DFT results

ZnGa6SiN8 [P-42m]
functional: DFT-PBEsol
average electron effective mass: 0.19 m_0

SrMg2Bi2 [P-3m1], under uniaxial strain of +1.2% in the [11-20] direction
functional: DFT-PBEsol
lattice parameter along the a axis: 4.795 Å
lattice parameter c: 7.866 Å
ρ_calc: 5.832 g/cm3
average nearest-neighbor distance ⟨dNN⟩: 3.025 Å
smallest first-neighbour distance of bismuth: 2.932 Å
maximum first-shell Bi–neighbour separation r_max: 2.962 Å

ordered Sc0.5Al0.5N [Cm]
functional: PW91
hole eff. mass (directional harmonic avg.): 1.211 m_0

Ti3Mo3Co7 [R3m], (11-20)-plane biaxial strain: +1.5%
functional: DFT-PBEsol
DOS near EF (about ±0.4 eV): 1.247 states/eV per atom
avg. in-plane stress (+ = tension): 6.570 GPa

In3NAs2 [I-4m2]
functional: DFT-PBE
theoretical band gap: 0.0 eV

CuSbC2O6 [R-3]
functional: PBE+U+D3
hole eff. mass (directional harmonic avg.): 2.282 m_0

ordered Ga0.75Al0.25N [P-43m], +1% [111] uniaxial strain, lateral dimensions fixed
functional: SevenNet-0+D3(BJ) (machine-learned potential)
strain energy per atom: 1.302 meV per atom
uniaxial stress (+ tensile, − compressive): 3.688 GPa

Fe2Co3Ni3 [Pmmm], +4.5% biaxial strain in the (001) plane
functional: DFT (LDA)
DOS near EF (about ±0.2 eV): 0.958 states/eV per atom
electron spin polarization in an energy window around EF: -60.63 %
maximum local spin moment: 2.672 Bohr magnetons

MgZnO2 [Cm], Cm order with 50% unlike pairs
functional: WC
E_form: -2.1 eV atom⁻¹

Hf4PtSi3 [Pm], +3% biaxial strain in the (001) plane
functional: DFT-PBE
maximum first-shell Hf–neighbour separation r_max: 2.997 Å
strain perpendicular to the (001) plane: -2.987 %

NbW2Mo [P4mm]
functional: DFT-PBEsol
remark: without LO-TO splitting
highest phonon wavenumber at q = 0 (without LO–TO splitting): 262 cm⁻¹

Fe2Tl [Cmmm]
functional: DFT-PBEsol
remark: not the ground state
DOS near EF (about ±0.4 eV): 0.905 states/eV per atom
maximum local spin moment: 2.300 Bohr magnetons

Ru2PdNiSi2 [P-6m2]
functional: DFT (LDA)
DOS near EF (about ±0.2 eV): 0.725 states/eV per atom

Ti2WGe6 [C222], (001)-plane biaxial strain: -1.5%
functional: DFT-r2SCAN
DOS near EF (about ±0.2 eV): 0.294 states/eV per atom
strain energy per atom: 7.812 meV per atom
avg. in-plane stress (+ = tension): -5.463 GPa

RuFeS4 [P2/m], under biaxial strain of +1.5% in the (010) plane, other dimensions fixed
functional: DFT-HSE06
theoretical lowest direct band-gap energy E_dir: 2.216 eV

ScGe2SbTe5 [P3m1], under uniaxial strain of +1% in the [11-20] direction
functional: rev-vdW-DF2
mean ε_trans: -0.274 %